* otherwise hydrogen-terminated Si(110) surface, reaction C2H4(g) → C2H4* (addition to dangling bonds; one C atom bonds to each site) at two top atoms that face each other across a trough (bare Si and bare Si), cell cross-section 1.25 nm² parallel to the surface: r2SCAN+rVV10 (remark: the saddle may be that of another motion) TS bond distance C-Si, shorter of the two bonds formed in the reaction 1.92 Å, TS bond distance C-Si, longer of the two bonds formed in the reaction 3.45 Å, minimum possible magnitude of the imaginary frequency at the saddle point 197 1/cm